Computed values

| Crystal | Case | Theory | Remark | Ionisation energy [eV] |
|---|---|---|---|---|
| ZrS2 | S_Zr^0 in a sheet, 36-atom cell | LDA | doubtful | 6.53 |